Simulation summary

formula; symmetry; system; theory; remark; result
La2Pd4Pt2Ga; No. 12; -; HSE; -; near-Fermi-level density of states (DOS, window half-width ≈ 0.2 eV) 0.292 states/eV per atom
Gd3S2F4; No. 139; -; WC; doubtful: the average over energy may be far from the value at the Fermi level itself, and can even change the other way; near-Fermi-level density of states (DOS, window half-width ≈ 0.2 eV) 2.717 states/eV per atom
Nb2WCo4Pt; No. 47; -; HSE; -; near-Fermi-level density of states (DOS, window half-width ≈ 0.2 eV) 0.303 states/eV per atom
LaAuZnSb2; No. 156; in the LaAuZnAs2 lattice; GGA-PBEsol; -; near-Fermi-level density of states (DOS, window half-width ≈ 0.2 eV) 0.109 states/eV per atom
PtPdGe2; Pmn21; +1.5% biaxial strain in the (001) plane; r²SCAN; -; "near-Fermi-level density of states (DOS, window half-width ≈ 0.2 eV) 0.244 states/eV per atom; strain energy per atom 4.775 meV atom⁻¹; mean biaxial stress (tension positive) 3.068 GPa"
SnSbSe2; No. 11; -1% (001) biaxial strain; HSE; -; near-Fermi-level density of states (DOS, window half-width ≈ 0.2 eV) 0.156 states/eV per atom
ordered BaZn0.5Mg0.5; No. 44; in the Ba2ZnAl lattice; HSE; doubtful; near-Fermi-level density of states (DOS, window half-width ≈ 0.2 eV) 0.892 states/eV per atom
Ca2IrNi3P4; No. 115; -; r2SCAN+SOC; -; near-Fermi-level density of states (DOS, window half-width ≈ 0.2 eV) 0.531 states/eV per atom
Cu5SnSi; No. 123; uniaxial strain ∥ [110]: -1%; MS1; -; near-Fermi-level density of states (DOS, window half-width ≈ 0.2 eV) 0.281 states/eV per atom
Ge3Si3C4; Imm2; -; LDA; -; near-Fermi-level density of states (DOS, window half-width ≈ 0.2 eV) 0.133 states/eV per atom
NbMoB2; No. 38; -; r²SCAN; -; "near-Fermi-level density of states (DOS, window half-width ≈ 0.2 eV) 0.374 states/eV per atom; average Fermi velocity 5.701 10⁵ m/s"
SnAl2C; No. 166; in the GaAl2C lattice; r²SCAN; -; "near-Fermi-level density of states (DOS, window half-width ≈ 0.2 eV) 0.193 states/eV per atom; average Fermi velocity 11.70 10⁵ m/s"
CoZn3; No. 139; -; HISS; -; "near-Fermi-level density of states (DOS, window half-width ≈ 0.2 eV) 0.319 states/eV per atom; average Fermi velocity 6.677 10⁵ m/s"
HfPtSe2Te2; No. 164; -; vdW-DF-cx; -; near-Fermi-level density of states (DOS, window half-width ≈ 0.2 eV) 0.205 states/eV per atom
Hg5S2Se2Te; No. 12; -; HSE; -; near-Fermi-level density of states (DOS, window half-width ≈ 0.2 eV) 0.206 states/eV per atom
Zn2VSe4; No. 82; -; WC; -; "near-Fermi-level density of states (DOS, window half-width ≈ 0.2 eV) 0.409 states/eV per atom; spin polarization P close to the Fermi level 99.94 %; maximum local spin moment 1.052 μB"
TiAlN2; No. 166; -; r²SCAN; -; "near-Fermi-level density of states (DOS, window half-width ≈ 0.2 eV) 0.325 states/eV per atom; average Fermi velocity 5.043 10⁵ m/s"
Ni2AgCu5; C2/m; +2% biaxial strain in the (010) plane; GGA-PBEsol; doubtful: the average over energy may be far from the value at the Fermi level itself, and can even change the other way; near-Fermi-level density of states (DOS, window half-width ≈ 0.2 eV) 0.558 states/eV per atom
Mn4NiAl5; P4/mmm; +2% biaxial strain in the (100) plane, other dimensions held; r²SCAN; -; "near-Fermi-level density of states (DOS, window half-width ≈ 0.2 eV) 0.527 states/eV per atom; spin polarization P close to the Fermi level -19.43 %; maximum local spin moment 3.005 μB; strain energy per atom 9.011 meV atom⁻¹; mean biaxial stress (tension positive) 5.069 GPa"
FeCo8; No. 139; -; r²SCAN; -; "near-Fermi-level density of states (DOS, window half-width ≈ 0.2 eV) 0.686 states/eV per atom; spin polarization P close to the Fermi level -64.29 %; maximum local spin moment 2.812 μB"
HfTiLiCuSn4; No. 25; -; rSCAN; -; near-Fermi-level density of states (DOS, window half-width ≈ 0.2 eV) 0.525 states/eV per atom
CoGaAl; No. 131; +3% uniaxial deformation along [001], cell otherwise fixed; GGA-PBEsol; -; "near-Fermi-level density of states (DOS, window half-width ≈ 0.2 eV) 0.537 states/eV per atom; strain energy per atom 12.18 meV atom⁻¹; σ (uniaxial, tension positive) 8.688 GPa"
W3Pd2; I4/mmm; on the lattice of Nb3Pd2; LDA; -; near-Fermi-level density of states (DOS, window half-width ≈ 0.2 eV) 0.812 states/eV per atom
CO2; Fm-3m; -; r²SCAN; -; "near-Fermi-level density of states (DOS, window half-width ≈ 0.2 eV) 0.629 states/eV per atom; average Fermi velocity 4.115 10⁵ m/s"
CrV3P4; Pm; -; GGA-PBEsol; -; near-Fermi-level density of states (DOS, window half-width ≈ 0.2 eV) 0.561 states/eV per atom
Co7Pb; No. 139; -; r²SCAN; -; "near-Fermi-level density of states (DOS, window half-width ≈ 0.2 eV) 0.595 states/eV per atom; spin polarization P close to the Fermi level -50.04 %; maximum local spin moment 1.947 μB"
ordered In0.75Al0.25Sb; No. 166; -; LDA; -; near-Fermi-level density of states (DOS, window half-width ≈ 0.2 eV) 0.615 states/eV per atom
KCaHf2O6; No. 65; -; LDA; -; near-Fermi-level density of states (DOS, window half-width ≈ 0.2 eV) 0.674 states/eV per atom
NbMoCu3Al3; No. 25; uniaxial strain ∥ [001]: +2.4%; HSE; -; near-Fermi-level density of states (DOS, window half-width ≈ 0.2 eV) 0.359 states/eV per atom
AgInSn; No. 12; uniaxial strain ∥ [001]: -1%; mBEEF; -; near-Fermi-level density of states (DOS, window half-width ≈ 0.2 eV) 0.442 states/eV per atom
VGe; P213; -; LDA; -; near-Fermi-level density of states (DOS, window half-width ≈ 0.2 eV) 0.528 states/eV per atom
Hf2InTe4; No. 10; uniaxial strain ∥ [010]: +2%; SCAN+rVV10; -; near-Fermi-level density of states (DOS, window half-width ≈ 0.2 eV) 0.408 states/eV per atom